1. (OH + H)/AlN(10-10) at full coverage (one OH atop each surface Al, one H atop each surface N), band of the umbrella of CH3 bonded to N (6 modes per cell) at the reacting site after the step O-H* + Hf(NMe2)4 → O-Hf(NMe2)3* + HNMe2, 0.9 nm² cell: rev-vdW-DF2 (remark: the product may have lower forms) harmonic wavenumber (intensity-weighted mean) 1398 cm-1
2. rutile TiO2 (P42/mnm), Co on Ti's site, net spin 4 μB at charge -1 and 3 μB at charge -2: DD-r2SCAN + one-dimensional multiphonon theory with HSE06 coupling (remark: the spin is unsure; depends on the cell's size; the host also self-traps holes; other routes probably dominate; depends on where the coupling is taken; such values missed their lab check badly, and real capture can be far faster) direct multiphonon capture cross-section at 300 K (hole capture at charge -2) 1.3e-19 cm²
3. cubic Y2O3 (Ia-3), F on O's site next to Ge on Y's site, charge -2, on the Y site with 6 O at 2.25 to 2.33 Å, atom: Y with 5 O at 2.19 to 2.38 Å and 1 F at 2.20 Å, 2.2 Å from the defect: PBEsol ΔSCF on r2SCAN geometries (remark: such values missed their lab check, which had only other elements; less sure, as charge may have moved towards the hole) core-level Y 3d binding-energy shift (relative to the same site in the perfect crystal) -0.55 eV, core-level Y 3d binding-energy shift (relative to the mean over Y's sites in the perfect crystal) -0.48 eV
4. HfSiO4 (#141), Si_Hf-V_O, charge +1, spin 1/2, about Cs symmetry, nucleus: Si with 5 O at 1.69 to 1.98 Å and 1 Si at 2.54 Å, part of the defect, 4.28 Å from the atom with the most spin: PBEsol on HSE06 geometries (remark: this charge is never the stable one; the isotropic part lacks core polarization) isotropic ²⁹Si hyperfine coupling a -2.52 MHz, axial ²⁹Si hyperfine coupling b (A∥ = a + 2b) -0.57 MHz
5. bare rutile SnO2(110), ordered monolayer of C6H6O (R-OH → RO* + H*, R = phenyl, H* on a surface anion): rev-vdW-DF2 (remark: not checked against measurements; sensitive to the slab's thickness; a small difference, which magnifies errors) reaction energy per added molecule (on going from 2.33 to 3.11 per nm², negative if favourable) -1.3 eV, reaction energy per added molecule (on going from 3.11 to 4.66 per nm², negative if favourable) -1.1 eV
6. single Fe adatom at a close-packed step of Rh(100): PBEsol (remark: the same calculation in r2SCAN+rVV10 missed its lab check on metal adatoms) adsorption energy at the step's foot, from the free atom (negative if bound) -5.752 eV
7. Ru(0001) with no preadsorbed species, band of the in-plane vibration of H bonded to three Ru (the higher in wavenumber of 2 such; 6 modes per cell) at the reacting site after the step SiH2* → SiH* + H* (earlier: SiH4 dissociates at its bond to H, then the fragment gives H to the face), 1.0 nm² cell: r2SCAN+rVV10 (remark: such values missed their lab check in r2SCAN+rVV10; one H had left the Si atom beforehand, which the equation doesn't show; the product may have lower forms) harmonic wavenumber of the band's lowest mode 761 cm-1, harmonic wavenumber of the band's highest mode 858 cm-1
8. monoclinic Ga2O3, Cl_O-Li_Ga, charge -1, on the Ga site with 4 O at 1.84 to 1.87 Å and the O site with 3 Ga at 1.84 to 1.94 Å, atom: Cl with 1 Li at 2.28 Å, 2 Ga at 2.32 Å and 5 O at 2.90 to 2.95 Å, part of the defect: r2SCAN ΔSCF (remark: such values missed their lab check, which had only other elements) core-level Cl 2p binding-energy shift (relative to Cl on O's site at charge +1) -1.37 eV, initial-state part of the Cl 2p shift (relative to Cl on O's site at charge +1) -1.44 eV, final-state (screening) part of the Cl 2p shift (relative to Cl on O's site at charge +1) 0.07 eV